{"formula": "non-crystalline In-Ga oxide of metal composition In:Ga = 1:2", "case": "In atom (neighbours O at 2.02, 2.06, 2.10, 2.16 and 2.28 Å; nearest metal Ga at 3.11 Å; 2.38 Å from the defect) at an O vacancy (charge +2; the missing O was bonded to 1 In and 2 Ga; nearest metals In at 2.4 Å, Ga at 2.5 Å, Ga at 2.6 Å, Ga at 2.8 Å and Ga at 3.2 Å)", "xc": "HSE06 ΔSCF on r2SCAN geometries", "remark": "not checked against measurements; a learned potential made the glass; includes a lasting rearrangement of the glass; without the cell's charged background, about 0.2 eV higher per unit of positive charge", "core-level In 3d binding-energy shift (relative to its element's mean in the defect-free film) [eV]": -0.15}
{"formula": "ordered Hf₀.₅Zr₀.₅O₂", "sg": "Pc, monoclinic", "case": "Mn_Hf, polar orthorhombic phase, Hf and Zr in alternate (001) planes, charge 0, spin 3/2, about C1 symmetry, nucleus: O with 1 Mn at 1.90 Å, 1 Hf at 2.07 Å and 1 Zr at 2.21 Å, 1.9 Å from the atom with the most spin", "xc": "HSE06", "principal ¹⁷O hyperfine value (smallest in size) [MHz]": -1.58, "principal ¹⁷O hyperfine value (middle in size) [MHz]": -4.60, "principal ¹⁷O hyperfine value (largest in size) [MHz]": 10.8, "core-polarization part of the isotropic ¹⁷O hyperfine coupling [MHz]": -1.85}
{"formula": "Al(CH₃)₂Cl₂* + NiCl* → Al(CH₃)Cl₂* + Ni(CH₃)Cl* on NiAl(100) (Al termination)", "xc": "rev-vdW-DF2", "remark": "this method missed its lab check; the saddle is only one stage's, and another may be higher; DFT didn't follow the whole path", "activation barrier from the separately adsorbed reactants [eV]": 0.36}
{"formula": "ordered Ga₀.₂₅Al₀.₇₅P", "sg": "P4̄3m, cubic", "case": "Znᵢ, an ordered alloy", "xc": "r²SCAN", "remark": "the guest may have taken a host atom's site", "Bader charge of the Zn atom (defect charge 0) [e]": 0.60}
{"formula": "zinc-blende ZnS", "sg": "F-43m", "case": "Sn on Zn's site, in its lowest form at each charge", "xc": "HSE06", "remark": "not checked against measurements", "relaxation volume (charge +2, Fermi level at the valence band top) [Å³]": 18.9, "relaxation volume (charge +2, Fermi level at the conduction band bottom) [Å³]": 39.2, "slope of the formation energy with tensile biaxial strain in the (001) plane (charge +2, Fermi level at the valence band top) [meV/%]": -73, "slope of the formation energy with tensile strain under uniaxial stress along [110] (charge +2, Fermi level at the valence band top) [meV/%]": -37}
{"formula": "non-crystalline InGaZnO₄ formed by cooling at 3 kelvin per picosecond", "case": "Ga atom (bonded to 4 O; 2.41 Å from the defect) at interstitial H (charge -1; as a hydroxyl; nearest metals Ga at 2.4 Å, Zn at 2.4 Å, In at 2.5 Å, In at 2.8 Å and Ga at 3.3 Å)", "xc": "HSE06 on r2SCAN geometries", "remark": "such values missed their lab check; a learned potential made the glass; it may ionize in a larger cell; metals trap two of the electrons, and in HSE06 such forms are almost never as stable as charge +1; includes a lasting rearrangement of the glass; the sign means little, as η is near 1", "quadrupole coupling C_Q of ⁷¹Ga [MHz]": 11.7}
{"formula": "bixbyite In₂O₃", "case": "Na_In, C2-symmetric In site, charge -2, no free-carrier scattering, 1e20 defects/cm³", "xc": "PBEsol (partly with r2SCAN force constants) + T-matrix and Boltzmann transport", "remark": "the same calculation in r2SCAN missed its lab check on dopants that give free carriers; the change in the bonds probably reaches beyond the atoms calculated", "mean phonon-defect scattering rate from the mass change alone (0.5 THz) [ns⁻¹]": 0.011, "mean phonon-defect scattering rate from the mass change alone (1 THz) [ns⁻¹]": 0.16, "mean phonon-defect scattering rate from the mass change alone (1.5 THz) [ns⁻¹]": 0.74, "mean phonon-defect scattering rate from the mass change alone (2 THz) [ns⁻¹]": 2.2, "mean phonon-defect scattering rate from the mass change alone (3 THz) [ns⁻¹]": 9.7, "mean phonon-defect scattering rate from the mass change alone (4 THz) [ns⁻¹]": 32}
{"formula": "bare Pt(111) surface", "case": "surface Pt atom (bonded to 9 Pt, and to W of the adsorbate; 0.1 Å above the adsorbate-free surface's top heavy atom; Pt-Pt 2.71 to 2.93 Å, Pt-adsorbate W 2.65 Å; one of 2 alike) beside the adsorbed product of the step W(CO)5* → W(CO)4* + CO* (earlier: W(CO)6 dissociates at its bond to CO), coverage 0.94 per nm²", "xc": "PBEsol ΔSCF on r2SCAN+rVV10 geometries", "remark": "its lab check passed, but had no case like this; the program warned about the relaxation's electronic state; the product may have lower forms", "core-level Pt 4f7/2 binding energy (from the Fermi level, calibrated to one measured line) [eV]": 71.27, "core-level Pt 4f7/2 binding-energy shift (relative to the substrate's own line) [eV]": 0.21}
{"formula": "electron-impact dissociative attachment of NbF₄Cl gas forming NbF₃Cl and F⁻", "xc": "CCSD(T)//ωB97X-D3(BJ)", "remark": "not checked against measurements", "thermochemical threshold energy at 0 K [eV]": 1.81}
{"formula": "rutile TiO₂", "case": "Rh_Ti, charge +1, spin 1, about Cs symmetry, nucleus: O with 2 Ti at 1.95 to 1.96 Å and 1 Rh at 1.99 Å, 1.99 Å from the atom with the most spin", "xc": "HSE06", "principal ¹⁷O hyperfine value (smallest in size) [MHz]": 0.59, "principal ¹⁷O hyperfine value (middle in size) [MHz]": -5.52, "principal ¹⁷O hyperfine value (largest in size) [MHz]": 6.38, "core-polarization part of the isotropic ¹⁷O hyperfine coupling [MHz]": 3.78}
{"formula": "B4 ZnO", "case": "Re_Zn, charge +2, spin 3/2, about Cs symmetry", "xc": "PBEsol on HSE06 geometries", "remark": "another electronic state than HSE06's", "net spin on all the O atoms [electrons]": 0.83, "net spin on all the Re atoms [electrons]": 1.91, "net spin on all the Zn atoms [electrons]": 0.26}
{"formula": "α-Al₂O₃", "case": "Ca_Al-Si_Al associate, charge +1, spin 1/2, about C1 symmetry, nucleus: Al with 6 O at 1.85 to 1.99 Å, 1.87 Å from the atom with the most spin", "xc": "PBEsol on HSE06 geometries", "remark": "the isotropic part lacks core polarization", "isotropic ²⁷Al hyperfine coupling a [MHz]": -9.92, "axial ²⁷Al hyperfine coupling b (A∥ = a + 2b) [MHz]": 0.61}
{"formula": "CH₃CH₂CH₂N(CH₃)CH₃/NiSi(010) (Ni/Si-terminated, axis convention b < a < c)", "xc": "optB88-vdW//rev-vdW-DF2", "remark": "the same calculation in rev-vdW-DF2 missed its lab check", "adsorption energy (negative if bound) [eV]": -1.35, "formation energy (against CH4(g), NH3(g) and H2(g)) [eV]": 2.48}
{"formula": "amorphous HfO2 with 6.7 F per nm²", "case": "F atom (bonded to Cl; F-Cl 1.65 Å) of intact adsorbed ClF3, coverage 0.84 per nm²", "xc": "HSE06 ΔSCF on r2SCAN+rVV10 geometries", "remark": "not checked against measurements; one small patch, and a learned potential made the glass; the surface is metastable, as it has a lower form; partly dissociated, with a bond stretched by over 18%; at best metastable, as a reacted form is lower; less sure, as electrons probably drifted into a level that the hole pulls down", "core-level F 1s binding-energy shift (relative to F bonded to Cl in gaseous ClF3, 1.71 Å from its heavy neighbour) [eV]": -0.59}
{"formula": "N-doped amorphous Ga-Zn-O (one N_O, Ga:Zn = 1:1)", "case": "at an O site originally bonded to Ga at 1.86 Å, Ga at 1.87 Å, Zn at 1.93 Å, Fermi level at the conduction band minimum, against ½N2 and ½O2", "xc": "r²SCAN", "remark": "a learned potential made the glass; not checked against measurements, and a related check on crystals missed; one site in one model", "formation energy (charge -1) [eV]": 3.52}
{"formula": "H/Si(100)-(2×1) with one H at each end of every dimer", "case": "reaction Si-H* + Si3H8 → Si-SiH2(SiH3)* + SiH4 (ligand exchange on a hydrogen-ended surface), 1.18 nm² cell", "xc": "HSE06-D3(BJ)//r2SCAN+rVV10", "remark": "not checked against measurements", "adsorption energy before reaction (negative if bound) [eV]": -0.67, "reaction energy (from the separated reactants to the separated products) [eV]": -0.54, "reaction energy (from the separated reactants to the adsorbed products, before desorption) [eV]": -0.79, "desorption energy of the gaseous product [eV]": 0.25}